Computed values

* YCo₃Ti₂N₄ (C2/m, monoclinic): r²SCAN (remark: the magnetic order is undecided) net spin moment 0.48 Bohr magnetons per atom
* Ba₂Sc₂Te₅ (C2/m, monoclinic): r²SCAN formation energy per atom -1.68 eV atom⁻¹